r2SCAN gives a-Si$_{0.46}$Zr$_{0.24}$Al$_{0.19}$B$_{0.11}$O$_{x}$N$_{y}$ (N/(N+O) = 0.24) (remark: a learned potential made the glass) a static dielectric constant ε$_{0}$ of 9.022.
HSE06 gives Cr incorporated on the Si site (CrSi) in a-O$_{0.625}$Al$_{0.25}$Si$_{0.125}$ (site average) (remark: this method missed its lab check; a learned potential made the glass; HSE06 spreads holes too much in silica; often inside a band) a vertical transition level (0 → +1) relative to the valence band maximum of -0.42 eV, an unrelaxed charge transition level, energy below E$_{CBM}$, 0 → +1 in the 0 geometry of 6.16 eV, a vertical transition level (-1 → -2) relative to the valence band maximum of 6.54 eV and an unrelaxed charge transition level, energy below E$_{CBM}$, -1 → -2 in the -1 geometry of -0.77 eV.
HSE06 gives electrons trapped by the film itself in hydrogenated amorphous silicon, with 10% H (site average) (remark: this method failed its lab check in oxides; a learned potential made the glass) a (0/-) charge transition level above the VBM of 1.24 eV and a (0/-) charge transition level below the CBM of 0.23 eV.
r2SCAN+rVV10 predicts that a-As$_{40}$Ge$_{11}$Te$_{49}$ (remark: a learned potential made the glass) has a harmonic phonon specific heat at 100 K of 0.187 kJ/(kg K), a harmonic phonon specific heat at 150 K of 0.216 kJ/(kg K), a harmonic phonon specific heat at 200 K of 0.229 kJ/(kg K), a harmonic phonon specific heat at 250 K of 0.235 kJ/(kg K), a harmonic phonon specific heat at 300 K of 0.239 kJ/(kg K) and a harmonic phonon specific heat at 400 K of 0.243 kJ/(kg K).